Computed values

Lu2IrNi3 in R-3m / PBEsol / bulk modulus B 168 GPa
Ag1 Ga2 Ta1 in No. 123 / MACE-MPA-0 (machine-learned potential) / bulk modulus B 136 GPa